PET-MAD-S 1.6 (machine-learned potential) gives a neutral gallium antisite on the yttrium site (6-fold site) in GaY$_4$N$_3$ [P6$_3$/mmc] (relative to the pure elements, supercell of 48 atoms) a formation enthalpy of 4.67 eV. r2SCAN gives Al$_5$In$_2$GeSb$_6$ [P1] (long dopant–dopant distance) a length of lattice vector a of 7.640 Å, a unit cell dimension b of 7.619 Å, a unit-cell edge length c of 15.73 Å and a minimum Ge–Ge separation of 7.402 Å. PET-OMat-S (machine-learned potential) gives SrInAlS4 [P4/nbm] a volume of 26.1 Å3/atom. r2SCAN gives Y$_2$NBi [P4/nmm] a length of lattice vector a of 4.546 Å, a unit-cell edge length c of 9.066 Å, a D$_{calc}$ of 7.103 g cm⁻³, a nearest-neighbor distance averaged over all atoms of 2.502 Å and a minimum nearest-neighbour distance of 2.207 Å. EAM (force field) predicts that AlCu$_3$Ni(11$\bar{2}$0) [R3m] (thickness t = 7.8 Å) has a γ$_{surf}$ of 1.60 J m-2. PBEsol gives a (001) slab of strontium metavanadate (SrV$_2$O$_6$) [C2/c] (thickness t = 8.4 Å) a γ$_{surf}$ of 0.43 J m-2. BEEF-vdW predicts that a Rb$_2$KAt$_3$(11$\bar{2}$0) slab [P$\bar{3}$m1, no. 164] (slab thickness = 7.8 Å) has a calculated direct gap E$_g$,dir of 2.390 eV. r2SCAN gives Cu$_4$Si$_2$TeSe$_5$ [P1] an E$_f$ of -0.30 eV per atom. r2SCAN gives a neutral calcium vacancy defect in Au$_3$Y$_2$Ca$_2$ [R$\bar{3}$m] (supercell of 28 atoms) a maximum displacement of a host atom from its unrelaxed position of 0.251 Å. PET-OMat-S (machine-learned potential) predicts that AlPtNb$_6$ [Pm$\bar{3}$] has a volume of 17.7 Å3/atom. rVV10 predicts that Rh$_4$Ru(001) [I4/m] (thickness t = 5.7 Å) has a work function of 5.17 eV. HSE06 predicts that CuLuO$_3$(100) [Pnma] (thickness t = 6.1 Å) has a calculated E$_g$ of 1.81 eV. MS-B86bl predicts that a carbon substitutional on nitrogen (site 3 of 3) in Al$_2$Ga$_4$N$_5$P [R3] (on 1 of 10 sublattice sites) (remark: doubtful: it includes the strain energy of another functional's geometry) has an energy of substitution of 2.78 eV. r2SCAN+D3(BJ) gives a selenium substitutional on tellurium in VSiTe [P4/nmm] (on 1 of 8 sublattice sites) a density of states within about 0.4 eV of the Fermi energy of 0.542 states/eV per atom. r2SCAN gives Lu$_2$Y$_3$LaN$_6$ [C2] a volume of 14.9 Å3/atom. HSE06+D3(BJ) predicts that FeCa$_2$O$_3$Br [P4/nmm] (remark: not the ground state) has a magnetic moment per atom of 0.71 μB per atom.